DFT results

Within HSE06 ΔSCF on r2SCAN+rVV10 geometries, a surface Hf atom (bonded to 5 O, and to O of the adsorbate; 1.4 Å below the adsorbate-free surface's top heavy atom) beside reacted atomic O (turned into H2NO (with NH2 from the slab, on Hf)) on aminated (001) surface of monoclinic HfO$_{2}$ with 3.8 bridging NH$_{2}$ and 3.8 bridging OH groups per nm² (adsorbate coverage of 0.95 per nm²) (remark: its lab check passed, but had no case like this; the surface is metastable, as it has a lower form; its calibration, in a metal, may not carry over; other products may be lower; less sure for a transition metal in a compound) is found to have a BE(Hf 4f7/2) relative to E$_{vac}$ of the surface prior to adsorption (single-line experimental calibration) of 20.65 eV.